With r²SCAN + spin-orbit coupling, we obtain for TiV4Si3 in I4/mcm, No. 140 a magnetic anisotropy constant of 0.16 MJ/m³ and a magnetic anisotropy energy of 0.027 meV per magnetic atom. With r²SCAN + spin-orbit coupling, we obtain for LiRuCl2F4 in P-421m a magnetic anisotropy constant of -0.20 MJ/m³ and a magnetic anisotropy energy of -0.15 meV per magnetic atom. Calculations on Fe14ZnSi in P4/mmm with r²SCAN + spin-orbit coupling yield a magnetic anisotropy constant of 0.35 MJ/m³, a magnetic anisotropy energy of 0.030 meV per magnetic atom, a magnetic anisotropy field of 0.40 T, a magnetic hardness parameter of 0.30 and a bound on the energy product of 580 kJ/m³. Calculations on NbV2Co9 in P4/mmm, No. 123 with r²SCAN + spin-orbit coupling yield a magnetic anisotropy constant of -0.45 MJ/m³ and a magnetic anisotropy energy of -0.035 meV per magnetic atom. With r²SCAN + spin-orbit coupling, we obtain for Sc4CoZn3 in P4/mmm, No. 123 a magnetic anisotropy constant of -0.032 MJ/m³ and a magnetic anisotropy energy of -0.028 meV per magnetic atom. Calculations on MnNi5Zn4 in P4/mmm, No. 123 with r²SCAN + spin-orbit coupling yield a magnetic anisotropy constant of -0.14 MJ/m³ and a magnetic anisotropy energy of -0.034 meV per magnetic atom. With r²SCAN + spin-orbit coupling, we obtain for Cu2Cr3HfSe8 in R-3m, No. 166 a magnetic anisotropy constant of -0.14 MJ/m³ and a magnetic anisotropy energy of -0.084 meV per magnetic atom. Calculations on Ti2In in Cmcm, No. 63 with r²SCAN + spin-orbit coupling yield a magnetic anisotropy constant of 0.16 MJ/m³ and a magnetic anisotropy energy of 0.028 meV per magnetic atom.